Calculated properties

When the ligand transfer F* + SiF3Cl → Cl* + SiF4, which hands Cl to a top Ga atom (originally bonded to 3 F and 2 O) on fluorinated β-Ga2O3(010) with 11.6×10¹⁴ F/cm² (periodic surface cell, 1.37 nm² in area) is calculated with ωB97M-V//r2SCAN+rVV10 (remark: not checked against measurements; the surface is metastable, as it has a lower form), the energy of the most strongly bound state found (relative to the separated reactants) is -1.60 eV.